Calculated properties

compound & space group & system & theory & remark & result \\
\hline
cluster of 6 Fe atoms on a WSe$_{2}$ monolayer & - & adsorption only, no surface reaction & PBEsol & the same calculation in r2SCAN+rVV10 missed its lab check; a much lower form may have been missed & energy of the heaped or upright form less the flat-lying form -2.20 eV \\
(01$\bar{1}$2) surface of InF$_{3}$ & - & ligand transfer F* + Hacac → acac* + HF, which hands acac to a top In atom (originally bonded to 6 F), cell area 1.17 nm² & HSE06-D3(BJ)//r²SCAN+rVV10 & r2SCAN+rVV10 missed its lab check on barriers; the barrier may be largely the molecule's release from another site & E$_{a}$ from the adsorbed state 0.58 eV; ΔE$_{TS}$ (relative to the separated reactants) -0.43 eV; reverse barrier height referenced to the adsorbed products 0.25 eV \\
gaseous CF3CF2CHF2 & - & name: 1,1,1,2,2,3,3-heptafluoropropane & ωB97X-D3(BJ) & - & smallest carbon-fluorine bond distance 1.330 Å; maximum bond length d$_{max}$(C–F) 1.351 Å; bond distance d(C–H) 1.093 Å; shortest C–C bond length 1.542 Å; length of the longest carbon–carbon bond 1.551 Å \\
the reaction CH2CHC* → CH2* + CHC* on Co/Si-terminated CoSi(100) & - & - & rev-vdW-DF2 & this method missed its lab check & forward barrier E$_{a}$,fwd, referenced to the adsorbed reactant 1.49 eV \\
In-Ga-Zn oxide (amorphous, 2:1:2 metal atomic ratio) & - & In atom (neighbours O at 2.09, 2.12, 2.13, 2.18, 2.18 and 2.26 Å; nearest metal Ga at 2.89 Å; 6.94 Å from the defect) at an O vacancy holding one H (charge 0; as H on metal; the missing O was bonded to 2 In and 2 Zn; nearest metals Zn at 1.9 Å, In at 2.1 Å, In at 2.3 Å, Zn at 2.4 Å and Ga at 2.7 Å) & HSE06 on r²SCAN geometries & not checked against measurements; a learned potential made the glass; it may ionize in a larger cell; this method's Ga and In couplings were 30 to 70% too small in two measured radicals; the isotropic part lacks core polarization; this form is never the stable one in HSE06 & isotropic ¹¹⁵In HFCC 50.3 MHz; ¹¹⁵In HFCC (smallest-magnitude principal component) 49.8 MHz; A$_{mid}$(¹¹⁵In) (hyperfine principal value of intermediate magnitude) 50.0 MHz; principal ¹¹⁵In hyperfine coupling constant of greatest magnitude 51.3 MHz \\
oxygen interstitial (O_i) in amorphous Ga-Zn oxide with Ga:Zn = 1:1 & - & charge 0, as a peroxide ion, with O bonded to Ga at 1.91 Å, Zn at 2.00 Å, and O bonded to Ga at 1.89 Å, Zn at 2.32 Å & r2SCAN & a learned potential made the glass & d_O–O 1.481 Å; highest defect-mode frequency in the harmonic, fixed-host approximation 887 1/cm; Bader charge averaged over those O atoms -0.71 e \\
P in place of one Al atom 4.7 Å below the Al(111) surface & - & - & rev-vdW-DF2 & this method missed its lab check on pure metals & energy change on replacing one aluminum atom with phosphorus drawn from gaseous PH$_{3}$ less 3/2 H$_{2}$, the removed atom going to solid aluminum 0.08 eV \\
zinc-blende GaP & - & complex formed by a substitutional O impurity at the P site and an interstitial H atom, lowest-energy configuration for each charge state & r2SCAN & not checked against measurements & lowest principal value of the force dipole tensor at defect charge q = +2, Fermi level at the top of the valence band (positive when it dilates the crystal) 0.7 eV; middle eigenvalue of the elastic dipole tensor, charge state +2, E$_{F}$ at the valence band maximum (positive for lattice expansion) 6.6 eV; largest elastic dipole eigenvalue at charge +2, Fermi energy at the valence-band maximum (positive if the lattice expands) 8.2 eV \\
the gas-phase reaction Zn(OEt)2 + H2S → Zn(OEt)(SH) + EtOH & - & - & transition-state theory on PBE0-D3(BJ) & not checked against measurements; the reactants first form a complex; the barrier from the reactants' complex may be much higher & log10 of the pseudo-first-order rate constant in s⁻¹ at 100 Pa of co-reactant and 200 °C 5.2; log10 of the pseudo-first-order rate constant in s⁻¹ at 100 Pa of co-reactant and 300 °C 4.7; log10 of the pseudo-first-order rate constant in s⁻¹ at 100 Pa of co-reactant and 400 °C 4.3 \\
single Ir atom on suspended single-layer 1T-HfSe$_{2}$ with one V_Se in the top face & - & transition state for permeation through the layer & r²SCAN+rVV10 & - & E$_{def}$(sheet) 1.16 eV \\
4H-SiC & P63mc & In on C's site, 4H polytype, hexagonal (h) C site, charge +1, 2 unpaired electrons, no free-carrier scattering, 1e20 defects/cm³ & PBEsol (partly with r²SCAN force constants) + T-matrix and Boltzmann transport & the same calculation in r2SCAN missed its lab check on dopants that give free carriers; the defect's scattering is probably a little low; leaves out scattering by the defect's spin or reorientation; from a small supercell, whose images affect the defect strongly; sensitive to a small gap between the defect's levels & in-plane (⊥ c) lattice thermal conductivity at 300 K 117 W/m·K; lattice thermal conductivity along the c axis at 300 K 108 W/m·K \\
clean Ru(0001) surface & - & reaction [C6H13S]* + Ru(tmm)(CO)3 → [C6H13S]Ru(tmm)(CO)2* + CO (Ru(tmm)(CO)3 = tricarbonyl(trimethylenemethane)ruthenium) at a full inhibitor layer of hexanethiol (bound by HexSH → C6H13S* + ½ H2; 5.7 per nm²), less one molecule per cell,, lateral cell area 1.57 nm², under 10 Pa of gas & transition-state theory on optB88-vdW//r²SCAN+rVV10 & not checked against measurements; from a constrained structure, not a true saddle; the final products' energy is unknown; with estimated vibrations & log10 of the net rate per site in s⁻¹ at 150 °C, ignoring competing reactions -25.7; log10 of the net rate per site in s⁻¹ at 250 °C, ignoring competing reactions -21.0; log10 of the net rate per site in s⁻¹ at 350 °C, ignoring competing reactions -17.8 \\